compound, case, method, remark, result
cyclo-C(CHCH2)CHCHCHCHCH adsorbed on Ru(0001), -, optB88-vdW//rev-vdW-DF2, the same calculation in rev-vdW-DF2 missed its lab check, adsorption energy E_ads (negative = bound) -3.39 eV; formation energy referenced to gas-phase CH4 and H2 5.40 eV
"Hf(NMe2)4 adsorbed on Si0.5Ge0.5(100), with OH on each dimer's Si and H on its Ge, on alternate sides of the row", "coverage 0.82 per nm², intact", ωB97M-V//r²SCAN+rVV10, "not checked against measurements; one random arrangement of the alloy; at best metastable, as a reacted form is lower in r2SCAN+rVV10", adsorption energy (negative if bound) -1.33 eV
"Si(nPr)(OMe)3 adsorbed on Si(100)-(2×1), with one OH and one H on each dimer, and every OH on the same side of the row", "adsorbed as the whole molecule, 0.42 per square nanometre", rev-vdW-DF2//r²SCAN+rVV10, not checked against measurements, adsorption energy (negative if bound) -0.80 eV
adsorbed H2 on clean TiN(100), "adsorbed as the whole molecule, 0.86 per square nanometre", vdW-DF2, the same calculation in r2SCAN+rVV10 missed its lab check, adsorption energy (negative if bound) -0.09 eV
ZrCl4 adsorbed on amorphous HfO2 with 6.7 OH per nm², "coverage 0.84 per nm², intact", RPA@PBEsol//r²SCAN+rVV10, "not checked against measurements; one small patch, and a learned potential made the glass; a bond of the surface opens", adsorption energy (negative if bound) -2.55 eV
"N2O adsorbed on fluorinated bixbyite In2O3(111), with 10.1 F per nm²", "coverage 0.56 per nm², intact", RPBE-D3//r²SCAN+rVV10, not checked against measurements; one of several forms of this termination, adsorption energy (negative if bound) -0.24 eV
C2H4 adsorbed on hydroxylated hexagonal La2O3(0001) with 10.0 OH per nm², "adsorbed as the whole molecule, 0.83 per square nanometre", ωB97M-V//r²SCAN+rVV10, "not checked against measurements; one of several forms of this termination; the surface is metastable, as it has a lower form", adsorption energy (negative if bound) -0.36 eV
"MeCHO adsorbed on hydroxylated anatase TiO2(001), with 4.7 terminal OH per nm²", "adsorbed as the whole molecule, 0.78 per square nanometre", rev-vdW-DF2//r²SCAN+rVV10, "not checked against measurements; the real surface's reconstruction is left out; at best metastable, as a reacted form is lower in r2SCAN+rVV10", adsorption energy (negative if bound) -0.54 eV
"GeH4 adsorbed on bare NiSi(010), in the setting Pnma, whose b is the shortest axis", "coverage 0.89 per nm², intact", r²SCAN+rVV10, "not checked against measurements; partly dissociated, with a bond stretched by over 18%; the thin slab distorts; the surface is metastable, as it has a lower form; at best metastable, as a reacted form is lower in r2SCAN+rVV10", adsorption energy (negative if bound) -0.83 eV
tBuCOOH adsorbed on α-cristobalite SiO2(101) with 2.4 OSiMe3 and 2.4 OH per nm², "coverage 0.61 per nm², intact", RPBE-D3//r²SCAN+rVV10, "not checked against measurements; one of several forms of this termination; at best metastable, as a reacted form is lower in r2SCAN+rVV10", adsorption energy (negative if bound) -0.62 eV
"MgCp2 adsorbed on hydroxylated α-Al2O3(0001), with 15.3 bridging OH per nm²", "coverage 0.73 per nm², intact", rev-vdW-DF2//r²SCAN+rVV10, "not checked against measurements; partly dissociated, with a bond stretched by over 18%", adsorption energy (negative if bound) -0.71 eV
hexafluorobutadiene adsorbed on bare Ni(111), "adsorbed as the whole molecule, 1.20 per square nanometre", r²SCAN+rVV10, this method missed its lab check, adsorption energy (negative if bound) -2.19 eV